formula	case	theory	remark	NQCC C_Q for ¹⁷O [MHz]
underdense amorphous InGaZnO4 of density 5.53 g/cm³	O atom (bonded to 1 In, 1 Ga and 1 Zn; 2.86 Å from the defect) at an O vacancy (charge +2; the missing O was bonded to 2 Ga and 1 Zn; nearest metals Ga at 1.8 Å, Zn at 2.0 Å, Ga at 2.1 Å, Ga at 3.3 Å and Ga at 3.7 Å)	HSE06 on r2SCAN geometries	such values missed their lab check; a learned potential made the glass	4.53